[r²SCAN] B2 CoTi: net spin moment = 0.43 μB/atom
[TASK] TiGe (#44), with the lattice vectors of SnGe: net spin moment = 0.75 μB/atom
[rSCAN] Al₂Mn (#123): net spin moment = 0.61 μB/atom
[r²SCAN] OsTlCl6 (R-3m): net spin moment = 0.00 μB/atom
[TM] CuCoRu₂ (#166) (remark: doubtful): net spin moment = 0.32 μB/atom
[SOGGA] CoCuP (#129): net spin moment = 0.04 μB/atom
[HSE] Fe₂CaSi₂ (#139), +1% uniaxial strain parallel to [100]: net spin moment = 1.12 μB/atom
[r²SCAN] CoCaS₂O₈ (#12): net spin moment = 0.25 μB/atom
[PBEsol+SOC] C38-type manganese aluminum germanide: net spin moment = 0.70 μB/atom; vs measured: saturation moment per atom = 0.567 μB (Cu2Sb type, spontaneous moment)
[AM05] FeTiO₃ (#38): net spin moment = 0.80 μB/atom
[r²SCAN+SOC] CrIr3 (Pm-3m): net spin moment = 0.36 μB/atom
[GGA-PBEsol] Cu₂Co (#189): net spin moment = 0.53 μB/atom